{"compound": "BeSnAsP", "space_group": "#24", "system": "v_Sn[0], Sn-rich", "method": "r2SCAN", "remark": "ends as As on Sn's site beside a vacancy of As", "formation energy [eV]": 2.11}
{"compound": "AgInTe2", "space_group": "I-42d", "system": "neutral Ag vacancy, Ag-rich", "method": "r2SCAN+rVV10", "formation energy [eV]": 0.43}
{"compound": "yttrium scandate (YScO3)", "space_group": "#73", "system": "v_O[0], site 16f at 0.11 0.15 0.87, O-rich", "method": "r2SCAN", "formation energy [eV]": 6.88}
{"compound": "Pd5InAs", "space_group": "P4/mmm", "system": "neutral In vacancy, In-rich", "method": "r2SCAN", "formation energy [eV]": 3.29}